DFT results

- Li4Cr5Sn3O16 (space group Cm): PBE+U maximum site-projected spin moment 2.980 Bohr magnetons
- Ge3As4 (space group I-43d): SevenNet-l3i5+D3(BJ) (machine-learned potential) softest optical mode frequency at q = 0 (negative if unstable) 25.40 cm-1